Simulation summary

formula	system	functional	mean density of states in a window of roughly ±0.4 eV centred on EF [states/eV per atom]
L12 AuCu3	zirconium incorporated on the gold sublattice (Zr_Au), 1 in 8	LDA	0.335